Crystal & Symmetry & System & measured & Theory & Remark & CBM depth below vacuum [eV] \\
\hline
(100)-oriented bronze-phase titanium dioxide surface & - & film thickness 17.6 Å & TiO2 (rutile, P42/mnm): electron affinity = 4 eV (single crystal, vacuum-reduced n-type, derived using Au work function 4.9 eV, Au Schottky barrier height) & DFT-PBE & - & 4.68 \\
Ge2SSe & Pmc21 & two-dimensional structure, 2-layer-thick film & - & DFT (LDA) & doubtful & 3.75 \\
(11-20)-oriented PbBaSSe surface & R3m & film thickness 9.0 Å & - & DFT-PBE & - & 2.17 \\
(110)-oriented thortveitite-type cadmium pyroarsenate surface & C2/m & film thickness 5.6 Å & - & HSE06@PBE & - & 5.20 \\
w-BN & P63mc & (11-20) surface, 7.6 Å film & BN (cubic, F-43m): electron affinity = -0.3 eV & DFT (r2SCAN) & - & 2.32 \\
Mo2S3Se & C2/m & sheet, 1 layer & - & HSE06@PBE & doubtful & 3.55 \\
(010)-oriented LiAuTe4 surface & P2/c & film thickness 4.4 Å & - & DFT-PBE & - & 4.07 \\
(010)-oriented AlB2N3 surface & Cm & film thickness 5.3 Å & - & HSE06@PBE & - & 2.36 \\
(11-20)-oriented NaSbSeTe surface & R3m & film thickness 4.2 Å & - & DFT-PBEsol & - & 2.95 \\
MoReS2Te2 & Imm2 & (110) surface, 10.1 Å film & - & DFT-PBEsol & - & 4.57 \\
(11-20)-oriented Sn2SeTe surface & R-3m & film thickness 4.4 Å & - & DFT-PBE & - & 3.68 \\
Pt4S4TeSe3 & - & two-dimensional structure & - & DFT (r2SCAN) & doubtful & 5.06 \\
Bi5SbTe9 & Cm & sheet, 1 layer & - & PBE+D3(BJ) & - & 4.28 \\
Ga2SeTe & - & two-dimensional structure & - & DFT (r2SCAN) & doubtful & 4.03 \\
akimotoite (magnesium metasilicate) & R-3 & (0001)-oriented surface, film thickness 9.2 Å & - & DFT-PBE & - & 1.17 \\
Ge4SSeTe2 & P21/m & two-dimensional structure, 2-layer-thick film & - & rev-vdW-DF2 & - & 4.00 \\